DFT results

Calculations on a Si atom (in Cl2HSi; bonded to H and 2 Cl, and to O of the surface) of the adsorbed product of the step O-H* + SiHCl3 → O-SiHCl2* + HCl on α-cristobalite SiO2(101) slab with single (Q3) silanols at a coverage of 4.9 nm⁻² (adsorption density 0.61 nm⁻²) with r2SCAN ΔSCF on r2SCAN+rVV10 geometries (remark: its lab check passed, but had no case like this; the product may have lower forms) yield a Si 2p3/2 binding energy (referenced to the vacuum level of the adsorbate-free surface, calibrated to one measured line) of 109.32 eV, an E_B(Si 2p3/2) − E_B(substrate Si 2p3/2) of 0.67 eV, an initial-state term of ΔE_B(Si 2p3/2) relative to the substrate line of 0.86 eV and a final-state contribution to the Si 2p3/2 core-level shift relative to the substrate peak of -0.19 eV.
With DD-r2SCAN + one-dimensional multiphonon theory with HSE06 coupling, we obtain for Rh on Si's site in zinc-blende SiGe in F-43m (an ordered alloy, net spin 1 μB at charge 0 and 0 μB at charge -1) (remark: the same atoms are lower as another defect; from an extrapolated curve; other routes probably dominate; such values missed their lab check badly, and real capture can be far faster) a direct nonradiative multiphonon hole capture cross section at T = 300 K, initial charge state -1 of 1.3e-23 cm².
Calculations on the reaction CH3NC(CH3)NCH* → CH3NC(CH3)NC* + H* on Ru(0001) with optB88-vdW//rev-vdW-DF2 (remark: the same calculation in rev-vdW-DF2 missed its lab check) yield a forward barrier E_a,fwd, referenced to the adsorbed reactant of 0.63 eV.
With LDA + Kubo-Greenwood on PBEsol geometries, we obtain for randomly distributed O interstitials in nickel monoaluminide in Pm-3m (11.8 defects per 100 lattice sites, static lattice, directionally averaged) (remark: not checked against measurements) a ρ_res of 121 μΩ·cm and a residual resistivity per unit defect concentration of 10 μΩ cm per % of sites.
Calculations on the reaction [C2H3O2]* + MoCl5 → Cl* + [C2H3O2]MoCl4* at a full inhibitor layer of acetic acid (bound by AcOH + OH* → C2H3O2* + H2O; 4.5 per nm²), less one molecule per cell, on hydroxylated m-ZrO2(-111), bridging OH coverage 4.5 nm⁻² (in-plane cell area 1.33 nm²) with HSE06-D3(BJ)//r2SCAN+rVV10 (remark: not checked against measurements; from a constrained structure, not a true saddle; the true top may be higher) yield an apparent barrier (transition state vs. separated reactants) of -1.15 eV.
With scalar-relativistic PBE0, we obtain for a neutral Be atom interacting with a neutral Cs atom in vacuum (lowest-energy electronic solution found, head-on encounter, energy as E_CM) (remark: not checked against measurements) a closest-approach distance at 1000 eV of 0.3837 Å and a closest-approach distance at 3000 eV of 0.2378 Å.
Calculations on the reaction Hf-O + HF → Hf-F + H-O of one molecule with one Hf-O bond in amorphous phase of HfAl2O5 (one reaction site selected for a low transition state, bond length 2.01 Å, 6 O on the attacked Hf, 2 Al and 1 Hf on the leaving O, angles to that bond at O of 107° and 136°) with PBE0-D3(BJ) on r2SCAN+rVV10 geometries (remark: a learned potential made the glass; the molecule falls apart with no barrier; the attacked bond doesn't fully break) yield a theoretical E_g (supercell, Γ, product state) of 6.45 eV.
With r2SCAN+rVV10, we obtain for adsorption system of O2 on hydroxylated Al2O3(0001) (α phase), 15.3 bridging OH nm^-2 (molecular adsorption, coverage 0.73 nm⁻²) a net atoms-in-molecules (Bader) charge on the adsorbate of -0.01 e, a vacuum level shift upon adsorption of 0.01 eV and an adsorbate magnetic moment, Hirshfeld spin analysis, magnitude of 1.98 Bohr magnetons.